formula & symmetry & method & result \\
\hline
Li4K4TeS3 & I4mm & GGA-PBEsol & ΔHf -1.18 eV atom⁻¹ \\
Ga3P2As & I-4m2 & GGA-PBEsol & transverse wave speed cT in a polycrystalline solid 3.292 km s⁻¹; θD from the mean sound velocity 394.4 K \\